Calculated properties

Task: estimate the vdW-DF3-opt2 result for cubic SiF4 in I-43m.
Answer: incompressibility 10 GPa

Q: What does HSE give for orthorhombic Lu4AsTe3 in Cmmm?
A: The calculated bandgap energy is 0.0 eV.

Q: What does r²SCAN give for monoclinic SnCdSTe in P2/m?
A: The density ρ is 6.231 g/cc, the mean NN distance is 2.911 Å, the lattice constant a is 7.227 Å, the unit cell dimension b is 4.207 Å, the lattice parameter c is 7.269 Å and the ∠(a, c) of the conventional cell is 109.5 degrees.

Task: estimate the GGA-PBEsol result for TiLi in P4/nmm.
Answer: stiffness matrix element C13 24.68 GPa, stiffness matrix element C33 34.12 GPa, stiffness matrix element C44 13.97 GPa, Hill-averaged Poisson ratio 0.299, polycrystalline longitudinal elastic wave velocity vl 4.745 km/s and shear sound speed (polycrystalline) 2.542 km/s